Computed values

According to HSE06 + one-dimensional multiphonon theory, a beryllium substitutional on silicon in 3C-SiC (net spin moment: 1 μB for charge -1, 0 μB for charge -2) (remark: from an extrapolated curve; other routes probably dominate; near or past the s-wave limit, so it only shows fast capture; such values missed their lab check badly, and real capture can be far faster) has a direct NMP hole capture cross section, 150 K, charge state -2 of 1.3e-14 cm².
According to HSE06 + one-dimensional multiphonon theory, a substitutional platinum impurity paired with a substitutional selenium impurity in diamond cubic Si (space group No. 227) (net spin moment: 1 μB for charge +1, 2 μB for charge 0) (remark: the spin is unsure; from an extrapolated curve; other routes probably dominate; such values missed their lab check badly, and real capture can be far faster) has a direct NMP hole capture cross section, 150 K, charge state 0 of 1.1e-24 cm², a direct NMP hole capture cross section, 450 K, charge state 0 of 3.9e-20 cm², a direct multiphonon hole capture coefficient at 300 K for the defect in charge state 0 of 1.1e-14 cm³/s and an Ea of the hole-capture cross-section σp(T) around 300 K (initial charge state q = 0) of 0.26 eV.